Simulation summary

In the lab, unstrained SrRuO3 (orthorhombic, Pnma) shows a density of 6.484 g/cm³. According to DFT (PBE), tetragonal perovskite SRO (I4/mcm) (+1% biaxial strain parallel to (001)) has a cell length a of 5.609 angstrom, a unit-cell edge length c of 7.968 angstrom, a density ρ of 6.270 g/cm^3, a ⟨dNN⟩ of 2.118 angstrom, a smallest first-neighbour distance of ruthenium of 1.992 angstrom and a maximum distance from Ru to its first-shell neighbors of 2.013 angstrom.
At the DFT (PBE) level, TaHf5N6 (Amm2) (-1.6% biaxial strain parallel to (001)) shows a cell length a of 5.372 angstrom, a cell parameter along the b axis of 3.068 angstrom, a unit-cell edge length c of 16.36 angstrom, a density ρ of 14.25 g/cm^3, a ⟨dNN⟩ of 2.227 angstrom and a smallest first-neighbour distance of hafnium of 2.229 angstrom.
At the r2SCAN meta-GGA level, ordered In0.875Al0.125N (Pm) (+1% biaxial strain parallel to (001)) shows a cell length a of 6.119 angstrom, a cell parameter along the b axis of 3.521 angstrom, a unit-cell edge length c of 11.22 angstrom, a density ρ of 6.479 g/cm^3, a ⟨dNN⟩ of 2.097 angstrom and a smallest first-neighbour distance of indium of 2.141 angstrom.
According to DFT (PBE), ordered Hf0.75Zr0.25O2 (P-42m) (+2.4% biaxial strain parallel to (001)) has a cell length a of 5.224 angstrom, a unit-cell edge length c of 5.205 angstrom, a density ρ of 8.822 g/cm^3, a ⟨dNN⟩ of 2.098 angstrom, a smallest first-neighbour distance of zirconium of 2.102 angstrom and a maximum distance from Zr to its first-shell neighbors of 2.102 angstrom.